Computed values

CsAlAsH (P3m1), +1.6% biaxial strain in the (0001) plane by HSE => calculated band gap 2.5 eV
tetragonal Mo8Ta (I4/mmm), +1.5% biaxial strain in the (100) plane, other dimensions held by GGA-PBEsol => density of states within about 0.2 eV of the Fermi level 0.571 states/eV per atom, energy relative to the unstrained cell 12.94 meV/atom, mean in-plane stress, positive in tension 8.924 GPa
monoclinic Ta2VSe4 (C2/m) by GGA-PBEsol => formation energy -0.8 eV/atom
rhombohedral Sc6TeO12 (R-3) by GGA-PBEsol => volume 11 Å³/atom